Computed values

Ag (Fm-3m), neutral Ag vacancy, Ag-rich | r²SCAN | formation energy 0.87 eV [measured: Ag (Fm-3m): vacancy formation energy 25 kcal/mol (average of experimental values)]
RbYS2 (R-3m), Y_{i}, at the allowed chemical potentials that minimize its formation energy | r²SCAN+rVV10 with HSE06 band edges (remark: further charges may be stable) | formation energy with Fermi level at valence band top (charge +3) -3.28 eV | formation energy with Fermi level at valence band top (charge +2) -1.07 eV | formation energy with Fermi level at valence band top (charge +1) 1.70 eV | formation energy with Fermi level at valence band top (charge 0) 4.47 eV | formation energy with Fermi level at valence band top (charge -1) 8.00 eV
wurtzite GaN (P63mc), Be on Ga's site next to Fe on Ga's site | r²SCAN | transition level above valence band (+1/0) 0.11 eV | transition level above valence band (0/-1) 0.48 eV | transition level above valence band (-1/-2) 2.92 eV
La4Ti3O12(10-11) surface (R-3), top layer O, then Ti | r²SCAN | outer atoms move out from slab middle (O) 0.27 Å